AlAu3In in P2_1/m, no. 11; HSE06 hybrid DFT; density of states within about 0.2 eV of the Fermi level: 0.228 states/eV per atom
RuPt4Pd3 in I4/mmm; mBEEF; density of states within about 0.2 eV of the Fermi level: 1.485 states/eV per atom
Ge2Ni3Pd3Si(10-10) surface in P-62m, no. 189, 5.4-Å-thick slab; GGA-PBEsol; density of states within about 0.2 eV of the Fermi level: 0.513 states/eV per atom
Al6FeGe2(10-10) surface in P-62m, no. 189, 11.7-Å-thick slab; WC; density of states within about 0.2 eV of the Fermi level: 0.252 states/eV per atom
Ag2SeTe2(010) surface in C2/m, no. 12, 8.2-Å-thick slab; DFT-LDA; density of states within about 0.2 eV of the Fermi level: 0.387 states/eV per atom
TiZn6 in R-3m, (0001) surface, 13.8 Å film; DFT-LDA; density of states within about 0.2 eV of the Fermi level: 0.474 states/eV per atom
Fe2GeSi in P4/mmm; GGA-PBEsol; density of states within about 0.2 eV of the Fermi level: 0.319 states/eV per atom; shear modulus (Hill average): 79.47 GPa; Young's modulus (Hill average): 213.7 GPa; elastic constant C11: 408.8 GPa; elastic constant C12: 135.1 GPa; elastic constant C13: 149.7 GPa
Hf2TaMoSi2 in Pmn21, (100) surface, 5.3 Å film; HSE06 hybrid DFT; density of states within about 0.2 eV of the Fermi level: 0.598 states/eV per atom
AgBa2O4(001) surface in I4/mmm, no. 139, 12.9-Å-thick slab; DFT-LDA; density of states within about 0.2 eV of the Fermi level: 0.562 states/eV per atom
RhPt in R-3m, (10-11) surface, 7.0 Å film; WC; density of states within about 0.2 eV of the Fermi level: 1.867 states/eV per atom
Fe4Hf5Mo(110) surface in P4/mmm, no. 123, 8.8-Å-thick slab; GGA-PBEsol; density of states within about 0.2 eV of the Fermi level: 1.068 states/eV per atom; spin polarisation near the Fermi level: -19.47 %; largest spin moment on one atom: 1.022 μB
IrMg3Pt2Y3 in P-62m, no. 189; HISS; density of states within about 0.2 eV of the Fermi level: 0.528 states/eV per atom
Sr3RhN3 in P63/m, (0001) surface, 10.5 Å film; r2SCAN+SOC; density of states within about 0.2 eV of the Fermi level: 0.854 states/eV per atom
PdRh2 in I4/mmm, no. 139; WC; density of states within about 0.2 eV of the Fermi level: 1.782 states/eV per atom; mean Fermi velocity: 3.349 10⁵ m/s
AuGaSr4(101) surface in P4/mmm, no. 123, 11.1-Å-thick slab; r2SCAN meta-GGA; density of states within about 0.2 eV of the Fermi level: 1.010 states/eV per atom
Ru2V5(100) surface in C2/m, no. 12, 4.6-Å-thick slab; r2SCAN meta-GGA; density of states within about 0.2 eV of the Fermi level: 1.409 states/eV per atom
CaRhZn in Pnma, (110) surface, 11.1 Å film; HSE06 hybrid DFT; density of states within about 0.2 eV of the Fermi level: 0.342 states/eV per atom
PdSe2Zr6 in P-62m, no. 189; r2SCAN+SOC; density of states within about 0.2 eV of the Fermi level: 0.514 states/eV per atom
Ni2Si2Y3(010) surface in Immm, no. 71, 10.1-Å-thick slab; r2SCAN meta-GGA; density of states within about 0.2 eV of the Fermi level: 0.943 states/eV per atom
GeNi2V, thin (010)-oriented layer, ca. 8 Å thick, in the ordered crystal's own setting, outermost Ni sites occupied by Pd; GGA-PBEsol; density of states within about 0.2 eV of the Fermi level: 0.764 states/eV per atom
Cu2Mg4Y3(100) surface in C2/m, no. 12, 7.7-Å-thick slab; MS1 (remark: doubtful); density of states within about 0.2 eV of the Fermi level: 0.894 states/eV per atom
AuBi2Sb(10-10) surface in R-3m, no. 166, 3.7-Å-thick slab; HSE06 hybrid DFT (remark: doubtful); density of states within about 0.2 eV of the Fermi level: 0.359 states/eV per atom
PdNiGe in P-62m, (10-10) surface, 21.5 Å film; GGA-PBEsol; density of states within about 0.2 eV of the Fermi level: 0.332 states/eV per atom
CoGe2NiSc in I-4m2, no. 119; DFT-LDA; density of states within about 0.2 eV of the Fermi level: 0.963 states/eV per atom; largest spin moment on one atom: 0.000 μB
AgCrTe2(11-20) surface in R-3m, no. 166, 3.9-Å-thick slab; GGA-PBEsol (remark: doubtful); density of states within about 0.2 eV of the Fermi level: 0.393 states/eV per atom
Al2Ru5Ta2Ti(101) surface in P4/mmm, no. 123, 12.1-Å-thick slab; GGA-PBEsol; density of states within about 0.2 eV of the Fermi level: 0.558 states/eV per atom
Co4Ni3Ru(110) surface in Pmm2, no. 25, 10.1-Å-thick slab; GGA-PBEsol; density of states within about 0.2 eV of the Fermi level: 1.359 states/eV per atom; spin polarisation near the Fermi level: -40.56 %; largest spin moment on one atom: 1.823 μB
Co2InTi2(101) surface in P4/mbm, no. 127, 10.7-Å-thick slab; HSE06 hybrid DFT; density of states within about 0.2 eV of the Fermi level: 0.489 states/eV per atom
BRh(10-10) surface in P6_3/mmc, no. 194, 5.8-Å-thick slab; r2SCAN meta-GGA; density of states within about 0.2 eV of the Fermi level: 0.198 states/eV per atom
Ga8Pt6Si(0001) surface in R-3, no. 148, 10.5-Å-thick slab; HSE06 hybrid DFT; density of states within about 0.2 eV of the Fermi level: 0.183 states/eV per atom
Al5AuIrLa(100) surface in Imm2, no. 44, 10.3-Å-thick slab; r2SCAN meta-GGA; density of states within about 0.2 eV of the Fermi level: 0.428 states/eV per atom
Ge2Pd6S(10-10) surface in P-62m, no. 189, 17.9-Å-thick slab; MVS; density of states within about 0.2 eV of the Fermi level: 0.416 states/eV per atom